Calculated properties

HSE06-D3(BJ) on r2SCAN+rVV10 geometries run on a bilayer of MoSSe (Se-Mo-S from the bottom) on MoSe2 in AbA BcB stacking, sites lettered from the bottom, anions in capitals, strained to a common lattice (remark: not checked against measurements) finished: electrostatic potential jump from the vacuum below to the vacuum above = -812.0 mV
optB86b-vdW run on WSSe on WSe2 (bilayer, AbA CbC, Se-W-S bottom to top), sites lettered from the bottom, anions in capitals, strained to a common lattice (remark: not checked against measurements) finished: electrostatic potential jump from the vacuum below to the vacuum above = -709.2 mV, rigid-layer shear (C) mode frequency = 9.4 cm^-1, wavenumber of the rigid-layer breathing mode = 23.8 cm^-1
HSE06-D3(BJ) on r2SCAN+rVV10 geometries run on antiparallel PtSe2 homobilayer with the stacking sequence AbC AcB, under a vertical pressure of 2 GPa, sites lettered from the bottom, anions in capitals (remark: not checked against measurements) finished: electrostatic potential jump from the vacuum below to the vacuum above = 121.0 mV
rev-vdW-DF2 run on parallel heterobilayer of ZrSe2 on GaSe with AbbA CaB stacking, sites lettered from the bottom, anions in capitals, strained to a common lattice (remark: not checked against measurements) finished: electrostatic potential jump from the vacuum below to the vacuum above = 14.4 mV, rigid-layer shear (C) mode frequency = 11.2 cm^-1, wavenumber of the rigid-layer breathing mode = 27.5 cm^-1
HSE06-D3(BJ) on r2SCAN+rVV10 geometries run on a bilayer of WSSe (S-W-Se from the bottom) on MoSSe (Se-Mo-S from the bottom) in AbA AcA stacking, sites lettered from the bottom, anions in capitals, strained to a common lattice (remark: not checked against measurements) finished: electrostatic potential jump from the vacuum below to the vacuum above = -25.7 mV
HSE06-D3(BJ) on r2SCAN+rVV10 geometries run on rhombohedral-stacked WS2 bilayer in the AbA BcB configuration, at -1% biaxial strain, sites lettered from the bottom, anions in capitals (remark: not checked against measurements) finished: electrostatic potential jump from the vacuum below to the vacuum above = -44.8 mV
rev-vdW-DF2 run on a bilayer of α-In2Se3-type Ga2S3 (fourfold side down) in AbBcA CaAbC stacking, sites lettered from the bottom, anions in capitals (remark: not checked against measurements) finished: electrostatic potential jump from the vacuum below to the vacuum above = -2766.3 mV, rigid-layer shear (C) mode frequency = 14.8 cm^-1, wavenumber of the rigid-layer breathing mode = 29.2 cm^-1
HSE06-D3(BJ) on r2SCAN+rVV10 geometries run on 6-monolayer-thick MoSe2 film stacked AbA/BcB/AbA/BcB/AbA/BcB from bottom to top, sites lettered from the bottom, anions in capitals (remark: not checked against measurements) finished: electrostatic potential jump from the vacuum below to the vacuum above = -47.2 mV, out-of-plane 2D polarization (positive upward) = -0.418 pC/m
optB86b-vdW run on parallel bilayer of PtSe2 on GaSe midway between AbbA BcA and AbbA CaB stacking, sites lettered from the bottom, anions in capitals, strained to a common lattice (remark: not checked against measurements) finished: electrostatic potential jump from the vacuum below to the vacuum above = -160.2 mV
HSE06-D3(BJ) on r2SCAN+rVV10 geometries run on stack of MoSe2, MoSe2 and WSe2 (bottom to top) in AbA CaC BcB stacking, sites lettered from the bottom, anions in capitals, strained to a common lattice (remark: not checked against measurements) finished: electrostatic potential jump from the vacuum below to the vacuum above = 121.5 mV, out-of-plane 2D polarization (positive upward) = 1.076 pC/m
optB86b-vdW run on antiparallel SnS2 homobilayer with the stacking sequence AbC AcB, at +2% biaxial strain, sites lettered from the bottom, anions in capitals (remark: not checked against measurements) finished: electrostatic potential jump from the vacuum below to the vacuum above = 25.1 mV, rigid-layer shear (C) mode frequency = 21.6 cm^-1, wavenumber of the rigid-layer breathing mode = 32.8 cm^-1, difference in mean electrostatic potential at the atomic sites (upper layer minus lower) = 25.1 mV
HSE06-D3(BJ) on r2SCAN+rVV10 geometries run on 5-layer stack of WSe2 in AbA BcB CbC BaB AcA stacking, sites lettered from the bottom, anions in capitals (remark: not checked against measurements) finished: electrostatic potential jump from the vacuum below to the vacuum above = -135.9 mV, out-of-plane 2D polarization (positive upward) = -1.203 pC/m
optB86b-vdW run on a bilayer of H-MoSTe (S-Mo-Te from the bottom) on WSe2 in AbA AbA stacking, sites lettered from the bottom, anions in capitals, strained to a common lattice (remark: not checked against measurements) finished: electrostatic potential jump from the vacuum below to the vacuum above = 1370.7 mV
HSE06-D3(BJ) on r2SCAN+rVV10 geometries run on 5-layer stack of MoS2 in AbA CaC AbA BcB CbC stacking, sites lettered from the bottom, anions in capitals (remark: not checked against measurements) finished: electrostatic potential jump from the vacuum below to the vacuum above = -53.0 mV, out-of-plane 2D polarization (positive upward) = -0.469 pC/m
HSE06-D3(BJ) on r2SCAN+rVV10 geometries run on 3-layer stack of InSe in AbbA BccB AbbA stacking, sites lettered from the bottom, anions in capitals (remark: not checked against measurements) finished: electrostatic potential jump from the vacuum below to the vacuum above = 0.0 mV, out-of-plane 2D polarization (positive upward) = 0.000 pC/m
rev-vdW-DF2 run on parallel bilayer of CdI2-type PbCl2 on InSe in AbbA BcA stacking, sites lettered from the bottom, anions in capitals, strained to a common lattice (remark: not checked against measurements) finished: electrostatic potential jump from the vacuum below to the vacuum above = 76.1 mV, rigid-layer shear (C) mode frequency = 12.8 cm^-1, wavenumber of the rigid-layer breathing mode = 23.7 cm^-1